Calculated properties

- F2MnO6S2 in P-3: LDA+U mean atomic volume 12.6 A^3/atom
- CoMnNiSe3 in P2_1/m: r2SCAN+rVV10 (remark: doubtful) near-Fermi-level density of states (DOS, window half-width ≈ 0.4 eV) 0.553 states/eV per atom, spin polarization near EF 30.64 %, largest single-site spin moment (m_max) 3.811 μB